According to revPBE, the (110) surface of NiCoAl in F-43m (9.7 Å film) (remark: doubtful: it includes the strain energy of another functional's geometry) has a surface energy of 1.30 J/m2.

At the DFT (LDA) level, NiPtSi2 in Pmc2_1 shows an energy of formation of -0.68 eV/atom.

According to hybrid DFT (HSE06), a neutral Ga-on-Al antisite in ScGaAlN3 in P3m1 (24-atom cell) has a calculated widest gap near the Fermi level of 2.530 eV and a calculated gap between filled and empty levels of 2.530 eV.

According to r2SCAN+D3(BJ), the V_Se^0 defect (site 1 of 4) in W3NbSe8 in Pmm2 (24-atom cell) has a mean outward shift of the defect site's first shell of neighbours of -0.059 Å and a largest shift of a host atom of 0.082 Å.

According to DFT (PBE), NiFe3O4 in Pm-3m has an energy of formation of -0.79 eV/atom.

According to PBE+D3, the (110) surface of β-LiPb in Pm-3m (7.4 Å film) has a work function of 3.89 eV.

At the DFT (PBEsol) level, Fe2MnSi(110) in Fm-3m (7.8 Å film) (remark: doubtful) shows a work function of 4.94 eV.

At the DFT (PBE) level, the V_Sc^0 defect (site 3 of 3) in AlSc2N3 in P-3m1 (48-atom cell) shows a mean outward shift of the defect site's first shell of neighbours of 0.112 Å and a largest shift of a host atom of 0.113 Å.

At the DFT (PBEsol) level, ordered Ba0.25Sr0.75 in Fm-3m shows a density of states within about 0.4 eV of the Fermi level of 1.371 states/eV per atom, a shear modulus (Hill average) of 6.56 GPa, a Young's modulus (Hill average) of 16.64 GPa, an energy of mixing from Sr and Ba in the Im-3m structure of 3.778 meV/atom and a Poisson's ratio (Hill average) of 0.269.

According to PBE+D3(BJ), a sheet of Janus SnSSe in P3m1 (4 layers) (remark: doubtful) has an electron affinity of 5.04 eV.

At the DFT (PBEsol) level, SnZnPAs in R3m shows a density of states within about 0.2 eV of the Fermi level of 0.125 states/eV per atom.

According to hybrid DFT (HSE06), ordered Hf0.5Zr0.5SnSe4 in C2 (remark: doubtful: it includes the strain energy of another functional's geometry) has an energy of mixing from ZrSnSe4 and HfSnSe4 in the I-4 structure of -0.012 meV/atom.

According to DFT (PBE), ordered CoGa0.5Al0.5(110) in P4/mmm (6.1 Å film) has a mean distance to the nearest neighbour of 2.454 Å, a distance between the film's outermost nuclei of 4.480 Å and a shortest distance between two atoms of 2.412 Å.

At the DFT (PBE) level, the (11-20) surface of Ca2NI in R-3m (7.5 Å film) shows an electron affinity of 2.09 eV.

According to DFT (LDA), ordered In0.5Ga0.5As0.5Sb0.5(11-20) in R3m (6.4 Å film) has an electron affinity of 4.96 eV.

At the DFT (r2SCAN) level, SnGe2S6 in C2 shows a density of 3.394 g/cm³, a mean distance to the nearest neighbour of 2.246 Å, a lattice constant a of 10.87 Å, a lattice constant b of 5.801 Å, a lattice constant c of 7.086 Å and a β of the conventional cell of 91.56 °.